Simulation summary

PBE gives ordered GaP0.5As0.5 [No. 6] (Pm configuration, 44% heteroatomic pairs) an energy relative to the Pm ordering with 56% unlike pairs of 2.317 meV atom⁻¹.